Calculated properties

| Compound | Space group | Functional | Result |
|---|---|---|---|
| PrTe2Se | Cmcm, orthorhombic | r²SCAN+rVV10 | interband imaginary permittivity ε″ at 0.5 eV 12; interband imaginary permittivity ε″ at 0.75 eV 21; interband imaginary permittivity ε″ at 1 eV 7.4; interband imaginary permittivity ε″ at 1.25 eV 3.9; interband imaginary permittivity ε″ at 1.5 eV 2.5; interband imaginary permittivity ε″ at 2 eV 1.7 |
| La5NiSn2 | Pbam | r²SCAN | NN La–Ni separation 2.87 Å; NN La–Sn separation 3.29 Å |